LiRhSe2 (space group P-3m1), (10-10) surface, 9.8 Å film | AM05 | work function: 5.01 eV